1. Cs3K2AuAs2 (R-3m), (11-20) surface plane, 8.9 Å film: PBEsol (remark: doubtful: the gap is so narrow that the bands may be crossed or inverted) theoretical band gap 0.14 eV
2. Rb2CaCdF6 (Fm-3m), Al_Cd, 1 in 4: LDA theoretical largest spacing between adjacent energy levels near the Fermi level 4.757 eV, theoretical E_gap (HOMO-LUMO) 0.000 eV
3. MgCd2Te3 (Cm), neutral V_Te (site 5 of 6), 36-atom cell, from the pure elements: PBEsol+D3(BJ) (remark: doubtful: it includes the strain energy of another functional's geometry) E_form 3.18 eV
4. YTi2Ir2 (I4/mmm), (100) surface plane, 6.3 Å film: MVS theoretical band gap 0.00 eV
5. Cs4Zn3CdAs4 (I-42m): M06-2X theoretical band gap 2.98 eV
6. K2PbHfSe4 (P2/m), neutral V_K (site 1 of 2), 32-atom cell: HSE06 theoretical largest spacing between adjacent energy levels near the Fermi level 1.273 eV, theoretical E_gap (HOMO-LUMO) 0.000 eV
7. Ta4AlGe (I422), (100) surface plane, 6.2 Å film: r2SCAN average nearest-neighbor distance 2.568 angstrom, extent of the slab's atomic coordinates along the surface normal 4.322 angstrom, minimum distance between any two atoms 2.557 angstrom
8. In3P2As (Pmn21), (100) surface, 4.2 Å film: TASK VBM depth below vacuum 5.53 eV